Simulation summary

Compound  Space group  Case  Functional  Result
ScAlO₃  Pnma  temperature: 300, grain: 20  DFT-r2SCAN  lattice thermal conductivity along c at 300 K by the Boltzmann equation in r2SCAN 12.78 W/(m K)
Ni2GeO4  Fd-3m  temperature: 300  Boltzmann equation in r2SCAN  mean width of the phonons, as a share of their frequency, at 300 K by the Boltzmann equation in r2SCAN 0.93 %; share of the lattice thermal conductivity that is tunnelling between modes at 300 K by the Boltzmann equation in r2SCAN 1.59 %